| crystal | symmetry | case | method | remark | out-of-plane strain normal to (001) [%] |
|---|---|---|---|---|---|
| PtAl2 | I4/mmm | ε_biax = -2% in the (001) plane | DFT (PBE) | - | 1.122 |
| PbSnSeTe | P4/mmm | ε_biax = -2% in the (001) plane | DFT (PBEsol) | - | 0.196 |
| Re2MoO9 | P4/mmm | ε_biax = -1.2% in the (001) plane | DFT (PBE) | - | 0.203 |
| GaAl2As3 | I-4m2 | ε_biax = +1% in the (001) plane | DFT (PBE) | - | -0.925 |
| Ni4AgAuSn2 | P4/mmm | -1.5% biaxial strain in the (001) plane | DFT (PBE) | - | 2.872 |
| Na4Br3Cl | Pm-3m | -1% biaxial strain in the (001) plane | r2SCAN meta-GGA | doubtful | 0.208 |
| MoGeSi | I4mm | ε_biax = +3% in the (001) plane | DFT (PBE) | - | -1.096 |
| GaAl3P2Sb2 | P-4m2 | ε_biax = +1% in the (001) plane | DFT (PBE) | - | -0.998 |
| KMgSb | P4/nmm | ε_biax = -4.5% in the (001) plane | DFT-LDA | - | 3.513 |
| RuAl2 | I4/mmm | ε_biax = -1% in the (001) plane | DFT (PBEsol) | - | 0.856 |
| MgSn5O6 | P4mm | ε_biax = -1.5% in the (001) plane | r2SCAN+D3(BJ) | - | 1.394 |
| CoPt2NiAl4 | I4mm | ε_biax = +1% in the (001) plane | DFT (PBEsol) | - | -1.530 |
| Sr2TiRuO6 | I4/m | ε_biax = +0.8% in the (001) plane | DFT (PBE) | - | -0.583 |
| CuAu-I ordered GaInAs2 | P-4m2 | -0.5% biaxial strain in the (001) plane | DFT (PBEsol) | - | 0.492 |
| HfZrNbN3 | I4mm | ε_biax = +0.8% in the (001) plane | DFT (PBE) | - | -0.360 |
| La2Mn3AuSi4 | P-4m2 | +1.5% biaxial strain in the (001) plane | DFT-LDA | - | -1.991 |